DFT results

formula; symmetry; system; theory; remark; result
wurtzite BeO; P6₃mc; gallium-vacancy pair (GaBe–VBe), in the lowest form on its migration path; GGA-PBEsol; "a rival form or path lies close; not checked against measurements"; "relaxation volume (charge -1, Fermi level at the valence band top) 10.4 Å³; relaxation volume (charge -1, Fermi level at the conduction band bottom) 2.7 Å³"
fluorinated hexagonal (wurtzite) ZnO(101̄0) with a surface F density of 11.9 nm⁻²; -; "surface O atom (bonded to 4 Zn; 1.6 Å below the adsorbate-free surface's top heavy atom) beside intact adsorbed iPrOH, coverage 0.75 per nm²"; r2SCAN on r2SCAN+rVV10 geometries; "the surface is metastable, as it has a lower form; a bond of the surface opens"; "Bader charge of O (ground state) -1.24 e; Bader charge of O (with the core hole, counting its charge) -0.78 e"
InGaZnO4; P2/m; Mg on Zn's site next to a vacancy of In, with its cations ordered, on the In site with 6 O neighbours at a mean 2.19 Å, net spin 1 μB at charge -2 and 0 μB at charge -3; r2SCAN + one-dimensional multiphonon theory with HSE06 coupling; "the same atoms are lower as another defect; the pair isn't bound at some charges; from an extrapolated curve; other routes probably dominate; such values missed their lab check badly, and real capture can be far faster"; direct multiphonon capture cross-section at 300 K (hole capture at charge -3) 1.7e-15 cm²
fluorite CaF₂; -; oxygen-fluorine pair (O_F–Fᵢ), in its lowest form at each charge; HSE06 hybrid DFT; "the spin is unsure; not checked against measurements"; "transition level above valence band (0/-1) 3.87 eV; pressure coefficient of the transition level's height above the valence band (0/-1) 11 meV/GPa; pressure coefficient of the transition level's depth below the conduction band (0/-1) 65 meV/GPa"